Computed values

Cu₂O (copper oxide) (Pn-3m), Pt interstitial / HSE06 (remark: the guest may have taken a host atom's site; this charge state isn't settled) / d_min(Pt–O), q = +1: 2.01 Å
α-TeO₂, substitutional Pt impurity at the Te site / HSE06 (remark: this charge state isn't settled) / d_min(Pt–O), q = -4: 2.05 Å / off-centre displacement of the Pt atom at charge -4: 0.30 Å
trigonal LiNbO₃, substitutional Pt impurity at the Li site / HSE06 (remark: this charge state isn't settled) / d_min(Pt–O), q = +7: 1.90 Å / off-centre displacement of the Pt atom at charge +7: 0.29 Å / d_min(Pt–O), q = +4: 1.90 Å / off-centre displacement of the Pt atom at charge +4: 0.24 Å / d_min(Pt–O), q = +3: 1.98 Å / off-centre displacement of the Pt atom at charge +3: 0.25 Å